DFT results

Crystal & Space group & Method & Remark & Highest phonon wavenumber at q = 0 (without LO–TO splitting) [cm-1] \\
\hline
ScPt₆Al & P4/mmm & PET-OMat-S (machine-learned potential) & without LO-TO splitting & 259 \\
ZrPt7 & Fm-3m & PBEsol & without LO-TO splitting & 190 \\